Computed values

[LDA] InScO3 (R3c): conduction-band effective mass = 0.39 m_e
[SCAN] ordered GaTe0.5Se0.25S0.25 (Pm): conduction-band effective mass = 0.29 m_e
[PBE] BiAuF4 (Cmmm): conduction-band effective mass = 0.65 m_e
[revTPSS] HfGeO4 (P-4m2), at 3 GPa: conduction-band effective mass = 0.24 m_e
[r2SCAN] ordered Sc0.5In0.5N (P4/mmm): conduction-band effective mass = 0.13 m_e
[PBE] La2CrO6 (I-42m), -1.5% biaxial strain in the (001) plane, other dimensions held (remark: doubtful): conduction-band effective mass = 1.46 m_e
[TASK] ordered Hg0.5Zn0.5S (P3m1): conduction-band effective mass = 0.17 m_e
[LDA] InF3 (Pm-3m), -2% biaxial strain in the (110) plane: conduction-band effective mass = 0.41 m_e
[PBEsol] NbAlO4 (P-4m2), at 10 GPa (remark: doubtful): conduction-band effective mass = 0.71 m_e
[PBEsol] monoclinic HfO2: conduction-band effective mass = 1.26 m_e
[PBEsol] ordered In0.75Al0.25P0.75As0.25 (Aem2), -0.5% uniaxial strain along [010]: conduction-band effective mass = 0.07 m_e
[PBE] orthorhombic tridymite (SiO2) (C2221), +2% biaxial strain in the (001) plane, other dimensions held: conduction-band effective mass = 0.55 m_e; vs experimental value: SiO2 (amorphous): electron mass 0.5 m_e (film, tunnelling effective mass, thermally grown thin oxide, Fowler-Nordheim tunnelling)
[PBEsol] ordered Hf0.25Zr0.5Ti0.25O2 (I-42m): conduction-band effective mass = 2.89 m_e
[PBE] ordered Zr0.5Ti0.5O2 (P2/c): conduction-band effective mass = 0.74 m_e
[PBEsol] ordered Mg0.4Cd0.2Zn0.4Se (R3m): conduction-band effective mass = 0.11 m_e
[PBEsol] wurtzite CdS (P63mc): conduction-band effective mass = 0.12 m_e; vs experimental value: electron mass 0.2 m_e (0 K)
[rev-vdW-DF2] AlB2N3 (Cm), +2.4% biaxial strain in the (001) plane, other dimensions held: conduction-band effective mass = 1.50 m_e
[r2SCAN] YLaO3 (C2/m), -1% biaxial strain in the (001) plane (remark: doubtful): conduction-band effective mass = 1.37 m_e
[PBEsol] LiCs2SbI6 (Fm-3m), -0.75% biaxial strain in the (001) plane: conduction-band effective mass = 0.33 m_e
[PBE+D3(BJ)] AlB3N4 (Imm2), at 0.5 GPa: conduction-band effective mass = 0.79 m_e
[PBEsol] TiSiO4 (P2/c), at 4 GPa (remark: doubtful): conduction-band effective mass = 2.04 m_e
[BLYP] ordered Sn0.25Si0.25Ge0.5O2 (P-1), +0.5% biaxial strain in the (001) plane: conduction-band effective mass = 0.22 m_e
[revPBE+D3] Al4PSb3 (Pmm2): conduction-band effective mass = 0.22 m_e
[PBE+D3(BJ)] SiPCl (P1), +0.8% uniaxial strain along [001] (remark: doubtful: it relaxed to a cell whose proportions differ from the given one's by over 8%): conduction-band effective mass = 0.89 m_e